Simulation summary

DFT-LDA gives the Sb$_{Y}^{×}$ defect (next to 1 Ge, 2 Sb and 3 Se) in triclinic Y$_6$Ge$_2$SbSe$_3$ (P$\bar{1}$) (36-atom cell, μ$_i$ = μ$_i$(pure element)) (remark: doubtful: it includes the strain energy of another functional's geometry) a formation enthalpy of 3.10 eV.
r2SCAN meta-GGA predicts that tetragonal BaCaMnCoO$_5$ (I4/mmm) has an electronic density of states near the Fermi level (within about 0.4 eV) of 0.289 states/eV per atom, a spin polarization ratio near the Fermi energy of -75.13 %, a highest spin magnetic moment among all atomic sites of 3.334 μB and an E$_{mix}$ (ref. BaCaMn$_2$O$_5$ and BaCaCo$_2$O$_5$, both P4/mmm) of -17.34 meV per atom.
HSE06 hybrid DFT predicts that the (010) surface of Ga2NP (Cm) (7.0 Å film) has a calculated lowest direct bandgap of 1.570 eV.
DFT-LDA predicts that the (1 0 0) surface of orthorhombic PbSn$_2$Te$_3$ (Immm) (film thickness 11.2 Å) (remark: doubtful) has a vacuum work function of 4.57 eV.
DFT (PBEsol) gives the (1 0 0) surface of tetragonal BaZrN$_2$ (P4/nmm) (film thickness 8.3 Å) an ionization energy of 2.83 eV.
DD-r2SCANH predicts that orthorhombic Fr$_4$CuBr$_3$ (Cmmm) has a calculated VBM–CBM gap of 3.59 eV.
DD-r2SCANH gives the Br$_{O}$ defect in alpha-TeO$_2$ (P4$_1$2$_1$2) (site fraction 1/16) a calculated energy gap between occupied and unoccupied states of 2.007 eV, a cell spin magnetic moment of 1 μB and a highest spin magnetic moment among all atomic sites of 0.575 μB.
EAM (force field) predicts that FeCo2Pt3Ni2 (P4mm) (remark: doubtful: it relaxed to a cell whose proportions differ from the given one's by over 8%) has a frequency of the lowest Γ-point optical mode (negative values denote imaginary frequencies) of 64.33 cm⁻¹.
DFT (PBEsol) predicts that the Cl$_{O}$ defect (site 2 of 4) in monoclinic SrCaU$_2$O$_8$ (P2/m) (site fraction 1/16) has a cell spin magnetic moment of 1 μB and a highest spin magnetic moment among all atomic sites of 0.266 μB.
DFT-LDA predicts that a neutral V interstitial in MgInVCl6 (P312) (27-atom cell, from the pure elements) (remark: doubtful: it includes the strain energy of another functional's geometry) has a formation enthalpy of -0.27 eV.
vdW-DF3-opt1 predicts that the (110) surface of Li2O (Fm-3m) (8.1 Å film) has an electron affinity χ of 1.71 eV.
r2SCAN meta-GGA predicts that the (110) surface of NbRh2Al (P4/mmm) (8.1 Å film) has a surface energy σ of 2.49 J m-2.